crystal	system	theory	remark	bond length F-Ti (to the adsorbate) [Å]
2×1-reconstructed Si(100) slab with both atoms of every dimer singly F-terminated	surface F atom (bonded to Ti of the adsorbate; 0.4 Å above the adsorbate-free surface's top heavy atom) beside reacted Ti(NMe2)4 (split into C6H18FN3Ti (with F from the slab, with no bond to the surface) and C2H6N (on Si)), adsorbed at a surface density of 0.85 × 10¹⁴ per cm²	r2SCAN+rVV10	other products may be lower	1.89